First-principles data

Q: What does r2SCAN give for the O atom occupying a grain-boundary interstice in hcp Ru, asymmetric 70° boundary, (10 $\bar{6}$ $\bar{4}$ 1)/(8 $\bar{6}$ $\bar{2}$ $\bar{9}$) (site 1 of 137, sorted from most to least stable with an ML potential, 0.99 solute atoms nm⁻²) (remark: not checked against measurements)?
A: The segregation energy from its most stable site in bulk Ru (negative if bound) is -2.60 eV.